According to HSE06, La2 Mg1 O6 Sn1 (R-3, #148) has a calculated band gap of 5.97 eV.
At the r2SCAN level, ordered Sn0.1875Ge0.75Si0.0625 (P3m1, #156) shows a calculated band gap of 0.00 eV.